r2SCAN+rVV10 run on spinel CdIn2S4(110) surface (remark: may be polar) finished: surface energy = 0.7 J/m²
DFT (r2SCAN) run on TiCoB3(010) surface (space group #63), without spin polarization finished: surface energy = 2.9 J/m²
DFT (r2SCAN) run on Ca2Au6Sb(11-20) surface (space group #164) finished: surface energy = 0.7 J/m²
DFT (r2SCAN) run on ZrFeCo(013) surface (space group #74) finished: surface energy = 2.3 J/m²
DFT (r2SCAN) run on Cu2Ta4O11(11-1) surface (space group #15) finished: surface energy = 1.1 J/m²
DFT (r2SCAN) run on CaNi4O8 (space group R-3m), (0001) surface finished: surface energy = 0.9 J/m²
DFT (r2SCAN) run on Sr7In3N2(021) surface (space group #65) finished: surface energy = 0.6 J/m²
DFT (r2SCAN) run on CsCeS2(0001) surface (space group #166) finished: surface energy = 0.4 J/m²
DFT (r2SCAN) run on HfTa5C5 (space group C2/m), (101) surface finished: surface energy = 2.0 J/m²
DFT (r2SCAN) run on Ba3(AsO4)2(0001) surface (space group #166) finished: surface energy = 0.5 J/m²
r2SCAN+rVV10 run on Pd5Se4(10-3) surface (space group #14) finished: surface energy = 0.8 J/m²
DFT (r2SCAN) run on CaZn2Ga(102) surface (space group #38) finished: surface energy = 1.0 J/m²